Computed values

olivine Fe2GeS4; r²SCAN with the gap of HSE06, with independent particles; thin-film extinction coefficient (k) at λ = 193 nm 1.37; optical constant n of the film at a wavelength of 193 nm 2.66
Al2CaC2 in P6_3/mmc; r²SCAN with the gap of HSE06, with independent particles; thin-film extinction coefficient (k) at λ = 193 nm 1.72; optical constant n of the film at a wavelength of 193 nm 2.98
Nd2HPO2 in Cmcm; r²SCAN+D4 with the gap of HSE06, with independent particles; thin-film extinction coefficient (k) at λ = 193 nm 0.98; optical constant n of the film at a wavelength of 193 nm 2.69
InIr6HfB in F-43m; r²SCAN, with independent particles; thin-film extinction coefficient (k) at λ = 193 nm 2.17; optical constant n of the film at a wavelength of 193 nm 2.05; thickness needed to block 193 nm light to OD 3 48 nm